r²SCAN+rVV10 predicts that a short-circuited Mo(110)/Hf0.5Zr0.5O2(001)/Mo(110) capacitor with a polar Pca2_1 film (8 cation planes thick, ordered alloy, bcc Mo strained to fit the film, abrupt single-domain model, polarization counted from cubic fluorite, with 1/2 O added and 1/2 H added for each outermost cation at its top interface, polarized toward the top interface, at the interface that the polarization points toward) (remark: not checked against measurements) has an areal density of contacts from the film's Zr to the electrode's Mo of 13.9 per nm², a shortest length of contacts from the film's Zr to the electrode's Mo of 2.94 Å, a mean length of contacts from the film's Zr to the electrode's Mo of 3.32 Å, an areal density of contacts from the film's Hf to the electrode's Mo of 13.9 per nm², a shortest length of contacts from the film's Hf to the electrode's Mo of 2.95 Å and a mean length of contacts from the film's Hf to the electrode's Mo of 3.36 Å.